Computed values

LC-ωPBE-D3(BJ)/SMD//B3LYP-D4 predicts that the wet-etch step in which HBr in water breaks the W-O bond of the WO3 cluster model WO2(OH)-OWO2OH (3 further explicit waters, etchant at 1 mol/L, its parts already together, a path on which the metal first binds the new group) (remark: this method missed its lab check; the metal has fewer neighbors than in many solids, so may react far more easily than its film; the metal may hold too few waters; ωB97M-V's barriers on metals are below measured ones; forms with a further bridge, which can be much lower, were left out) has an overall free-energy barrier ΔG‡ (25 °C, largest climb from the reactants or any earlier minimum) of 47.6 kJ mol⁻¹ and a log10 k (Eyring, per bond, k in s⁻¹, 25 °C, 1 M preassociated etchant) of 4.5.